Simulation summary

Compound; Symmetry; System; Theory; Remark; Ea for diffusion at constant cv [eV]
cubic IrAl; Pm-3m, no. 221; vacancy-mediated migration of copper, substituting for Ir, as a complex with a vacant Ir site; r²SCAN; "this method missed its lab check; the ideal crystal is unstable in this method; may not be converged with the cell's size; an upper bound"; 4.88